Compound; Space group; Case; Method; Remark; Result
monoclinic ZrO2; P21/c; N on O's site next to N on O's site, charge +2, spin 1, on the O site with 3 Zr at a mean 2.09 Å and the O site with 3 Zr at a mean 2.09 Å, about C1 symmetry; hybrid DFT (HSE06); the ground state is unsure; "total spin population on the N atoms 1.58 electrons; total spin population on the O atoms 0.19 electrons; total spin population on the Zr atoms 0.23 electrons"
sinoite (disilicon dinitride oxide); -; O_N–N_O, charge -1, spin 1/2, about C1 symmetry; PBEsol on HSE06 geometries; this charge is never the stable one; "total spin population on the N atoms 0.23 electrons; total spin population on the O atoms 0.14 electrons; total spin population on the Si atoms 0.63 electrons"
α-quartz silicon dioxide; P3_221; Na_i–N_O, charge +1, spin 1/2, about C1 symmetry; PBEsol on HSE06 geometries; -; "total spin population on the N atoms 0.80 electrons; total spin population on the Na atoms 0.00 electrons; total spin population on the O atoms 0.19 electrons; total spin population on the Si atoms 0.01 electrons"
β-silicon nitride; -; Ti_Si–Si_N, charge +2, spin 3/2, on the N site with 3 Si at a mean 1.74 Å, about Cs symmetry; PBEsol on HSE06 geometries; the ground state is unsure; "total spin population on the N atoms 0.40 electrons; total spin population on the Si atoms 0.54 electrons; total spin population on the Ti atoms 2.06 electrons"